DFT results

| Formula | Case | Functional | Remark | Result |
|---|---|---|---|---|
| clean (0001) surface of ruthenium | band of the umbrella of CH3 bonded to three Ru (one mode per cell) at the reacting site after the step SiMe3* → SiMe2* + Me* (earlier: SiMe3(NMe2) dissociates at its bond to NMe2), cell area 1.0 nm² | DFT (PBEsol) | such values missed their lab check in r2SCAN+rVV10; the product may have lower forms | harmonic normal-mode frequency 1128 cm-1 |
| α-cristobalite SiO2(101) with 4.9 single silanols per nm² | reaction O-SiHMe2* + O3 → O-SiHMe(OOOMe)* (oxidant's insertion; following O-H* + SiH2Me2 → O-SiHMe2* + H2; the grafted Si is bonded to one O of the surface), 1.63 nm² cell | r²SCAN+rVV10 | other bonds change too | zero-point correction to E_a from the adsorbed state -0.02 eV; ZPE correction to the transition state energy, referenced to the separated reactants 0.00 eV; zero-point vibrational contribution to the energy of reaction, with the separated reactants as the zero of energy and the product as the final state 0.16 eV |
| m-phase HfO₂ (P21/c) containing aluminum at 6.25% and niobium at 6.25% of all cations | polar-phase (001) in-plane lattice, ε_∥ = 0%, this phase in its lowest-energy epitaxial orientation, single quasirandom Hf₂₈Al₂Nb₂O₆₄ supercell | r²SCAN+rVV10 | - | effective CN of Al 5.2 |
| rhombohedral BaTiO₃ | Mg at the Ba position (Mg_Ba) | r2SCAN meta-GGA | this charge state isn't settled | net atomic charge of Mg from Bader analysis, defect charge state +3 1.79 e |